{"formula": "amorphous InGaZnO4 of low density (4.75 g/cm³)", "case": "O atom (bonded to 2 In and 1 Ga; to 2 In, 1 Ga and 1 Zn without the defect; 2.77 Å from the defect) at an O vacancy holding one H (charge -1; as H on metal; the missing O was bonded to 2 In, 1 Ga and 1 Zn; nearest metals In at 1.7 Å, Ga at 2.0 Å, In at 2.4 Å, Zn at 2.7 Å and Zn at 3.4 Å)", "xc": "r²SCAN", "remark": "not checked against measurements; a learned potential made the glass; it may ionize in a larger cell; metals trap two of the electrons, and in HSE06 such forms are almost never as stable as charge +1; without the cell's charged background, about 0.2 eV higher per unit of positive charge; with the core hole its sign may differ", "initial-state ΔBE(O 1s) vs. the O mean in the defect-free film [eV]": 0.43, "O 1s binding energy shift without final-state effects, relative to the same atom in the absence of the defect [eV]": -0.21}
{"formula": "a-In–Ga–Zn–O with cation ratio In:Ga:Zn = 3:1:1", "case": "Ga atom (with a share of the trapped electrons; neighbours O at 1.84, 1.87 and 1.87 Å; nearest metal In at 2.60 Å; 3.5 Å from the defect) at an O vacancy holding one H (charge -1; as H on metal; the missing O was bonded to 4 In; nearest metals In at 2.2 Å, In at 2.3 Å, In at 2.5 Å, In at 2.6 Å and Ga at 3.5 Å)", "xc": "r²SCAN", "remark": "not checked against measurements; a learned potential made the glass; it may ionize in a larger cell; metals trap two of the electrons, and in HSE06 such forms are almost never as stable as charge +1; without the cell's charged background, about 0.2 eV higher per unit of positive charge; with the core hole its sign may differ", "initial-state ΔBE(Ga 1s) vs. the Ga mean in the defect-free film [eV]": 0.18, "Ga 1s binding energy shift without final-state effects, relative to the same atom in the absence of the defect [eV]": 0.07}
{"formula": "4H-CSi", "sg": "P63mc", "case": "pair made of the carbon vacancy and an aluminum substitutional on silicon, 4H polytype, charge -2, Cs symmetry, local vibrational mode: the highest of 3, mostly of atoms other than the defect's Al, in a phonon gap", "xc": "RPBE at r2SCAN's lattice", "remark": "its lab check passed, but had no case like this", "harmonic vibrational frequency [cm^-1]": 691}
{"formula": "Si-O hydrolysis step in acidic wet etching of SiO2 (modeled by the Si(OSiH3)(OH)2-OSiH3 cluster) with aqueous H3O⁺", "case": "1 extra explicit H2O, etchant concentration 1 mol/L, stepwise via adduct", "xc": "LC-ωPBE-D3(BJ)/SMD//B3LYP-D4", "remark": "this method missed its lab check; in ωB97M-V/SMD it lies below a neighboring minimum, so is no barrier from that side; with so few waters the separated reactants lie too high, so the etchant seems too reactive", "ΔG_TS1 referenced to the separate reactants (Si–O bond making and H transfer, T = 25 °C) [kJ mol⁻¹]": 76.9}
{"formula": "clean (111) surface of aluminum", "case": "surface Al atom (bonded to 6 Al, and to N of the adsorbate; 1.3 Å below the adsorbate-free surface's top heavy atom; one of 2 alike) beside reacted NF3 (split into N (on Al) and 3 × F (on Al)), adsorbed at a surface density of 0.91 × 10¹⁴ per cm²", "xc": "RPBE ΔSCF on r2SCAN+rVV10 geometries", "remark": "its lab check passed, but had no case like this; other products may be lower", "E_B(Al 2p3/2) (E_F = 0, calibrated to one experimental line) [eV]": 72.90, "E_B(Al 2p3/2) − E_B(substrate Al 2p3/2) [eV]": 0.26}
{"formula": "Ge", "case": "substitutional tellurium, charge state +1, 1 unpaired electron, free-carrier scattering neglected, defect concentration 1 × 10²⁰ cm⁻³", "xc": "PBEsol (partly with r2SCAN force constants) + T-matrix and Boltzmann transport", "remark": "the same calculation in r2SCAN missed its lab check on dopants that give free carriers; leaves out scattering by the defect's spin or reorientation; from a small supercell, whose images affect the defect strongly; the host's gap nearly or wholly closes in this functional", "average phonon-defect relaxation rate 1/τ at 0.5 THz, mass mismatch only [ns⁻¹]": 0.0084, "average phonon-defect relaxation rate 1/τ at 1 THz, mass mismatch only [ns⁻¹]": 0.18, "average phonon-defect relaxation rate 1/τ at 1.5 THz, mass mismatch only [ns⁻¹]": 2.6, "average phonon-defect relaxation rate 1/τ at 2 THz, mass mismatch only [ns⁻¹]": 16, "average phonon-defect relaxation rate 1/τ at 3 THz, mass mismatch only [ns⁻¹]": 9.3, "average phonon-defect relaxation rate 1/τ at 4 THz, mass mismatch only [ns⁻¹]": 4.0}
{"formula": "zincblende AsB", "case": "scandium substitutional on boron, μ_tot(q = +1) = 1 μB, μ_tot(q = 0) = 0 μB", "xc": "r²SCAN", "remark": "it has rearranged away from the named sites; one charge would lose its carrier to a band; from an extrapolated curve; such barriers missed their lab check, and real ones can be far lower", "hole capture barrier from Marcus theory (initial charge state 0) [eV]": 0.12}
{"formula": "product complex of the gas-phase oxygen transfer Rh(acac)(cod) + N2O → RhO(acac)(cod) + N2", "case": "singlet; acac: acetylacetonate, cod: 1,5-cyclooctadiene", "xc": "ωB97X-D3(BJ)", "remark": "spin-contaminated", "length of the N–O bond that is cleaved in the reaction [Å]": 3.53, "Mayer bond order of the N–O bond broken in the reaction": 0.00, "d(Rh–O) for the bond formed by the reaction [Å]": 1.87, "Rh–O Mayer BO (bond made in the reaction)": 1.00}
{"formula": "perovskite-type SrZrO3 with 2 Na on the Sr sublattice and 1 vacancy on the O sublattice per 8 formula units", "case": "lowest-energy configuration found, zero stress, space group Pm, pseudocubic axes with a ≤ b ≤ c", "xc": "r2SCAN+rVV10", "remark": "this method missed its lab check; the cell is polar, so this may be a frozen ferroelectric's response; its force constants are noisier than usual", "soft-mode frequency along the a axis [cm^-1]": 83, "soft TO mode frequency for E ∥ b [cm^-1]": 219, "c-axis soft-mode frequency [cm^-1]": 104, "relative weight of the soft mode in the phonon part of the permittivity (E ∥ a)": 0.12, "soft-mode fraction of the ionic dielectric constant along b": 0.14, "relative contribution of the soft mode to the lattice dielectric constant along c": 0.11}
{"formula": "interstitial H in amorphous In-Si oxide (In:Si = 5:1)", "case": "155-atom sample no. 1", "xc": "r2SCAN + transition-state theory", "remark": "a learned potential made the glass; the activation energy is too high, to judge by measurements on In-Ga-Zn oxides", "log10 of the defect diffusion coefficient in cm²/s for charge state +1 at 100 °C": -17.8, "log10 of the defect diffusion coefficient in cm²/s for charge state +1 at 200 °C": -14.5, "log10 of the defect diffusion coefficient in cm²/s for charge state +1 at 300 °C": -12.3, "log10 of the defect diffusion coefficient in cm²/s for charge state +1 at 400 °C": -10.7}
{"formula": "tetragonal HfO2:Y,P (P42/nmc, 3.12% Y and 3.12% P relative to all cations)", "case": "zero stress, one Hf30YPO64 special quasirandom structure (SQS)", "xc": "r2SCAN+rVV10", "remark": "the tetragonal cell is distorted, and is tetragonal only on average", "effective CN of O": 3.2, "average bond length l_av of O [Å]": 2.095}
{"formula": "reaction Pt(CH3)3(Cp)* → Pt(CH3)2(Cp)* + CH3* on Si-terminated PtSi(011) (axes b < a < c) precovered with 15.8 Si per nm²", "case": "surface cell area 1.58 nm²", "xc": "optB88-vdW//rev-vdW-DF2", "remark": "the same calculation in rev-vdW-DF2 missed its lab check on clean surfaces' barriers; the surface itself rearranges; the search may have missed a lower arrangement of the layer", "forward activation barrier from the adsorbed reactant [eV]": 0.86, "transition-state energy referenced to the vapour-phase reactant [eV]": 0.08}
{"formula": "gaseous Ru(acac)(cod)", "case": "name: (acetylacetonato)(1,5-cyclooctadiene)ruthenium", "xc": "G0W0@ωB97X-D3(BJ)//ωB97X-D3(BJ)", "remark": "not checked against measurements", "IE of occupied level 25, numbered from the top with degenerate levels merged [eV]": 14.2, "IE of occupied level 26, numbered from the top with degenerate levels merged [eV]": 14.6, "IE of occupied level 27, numbered from the top with degenerate levels merged [eV]": 15.0, "IE of occupied level 28, numbered from the top with degenerate levels merged [eV]": 15.3, "IE of occupied level 29, numbered from the top with degenerate levels merged [eV]": 15.9, "IE of occupied level 30, numbered from the top with degenerate levels merged [eV]": 16.3}
{"formula": "SiO2 on polar Al0.25Ga0.75N surfaces", "case": "N atom (bonded to 1 Al at 1.79 Å and 2 Ga at 1.84 to 1.85 Å; 0.0 Å from the defect's centre; 1.0 Å into the Al0.25Ga0.75N from the interface at the N face (000-1) of Al0.25Ga0.75N) at an N dangling bond (backed by two Ga and one Al) (charge -1; 1.0 Å into the Al0.25Ga0.75N from the interface at the N face (000-1) of Al0.25Ga0.75N) in a stack", "xc": "HSE06 ΔSCF", "remark": "atoms' shifts narrowly missed their lab check; one small model of the interface", "N 1s binding energy shift referenced to the average in the interior of defect-free Al0.25Ga0.75N [eV]": -1.97}
{"formula": "a-Si2N2O with 1.7 NH2/nm², 3.4 OH/nm² and 3.4 NH/nm²", "case": "C atom (bonded to 3 H and O; one of 4 alike) of intact adsorbed Hf(OMe)4, adsorbed at a surface density of 0.85 × 10¹⁴ per cm²", "xc": "HSE06 ΔSCF on r2SCAN+rVV10 geometries", "remark": "not checked against measurements; one small patch, and a learned potential made the glass; the surface is metastable, as it has a lower form", "C 1s core-electron binding energy shift (ΔCEBE) from C bonded to 3 H and O in an isolated Hf(OMe)4 molecule [eV]": -0.78}
{"formula": "defect complex of an oxygen vacancy and an added nitrogen atom near the a-ZrO2/a-Al2O3 heterointerface", "case": "0.1 Å deep in a-Al2O3, measured from interface 1", "xc": "HSE", "remark": "one site in one model; the glass itself may hold the carrier; the passivant doesn't stay bonded at the defect; a nearby site is lower; a lower state of another sort isn't counted; includes a wider rearrangement of the stack; an unsure charge correction; its depth differs with its charge; this method missed its lab check", "(+5/+4) charge transition level above the VBM of amorphous ZrO2 [eV]": 0.96}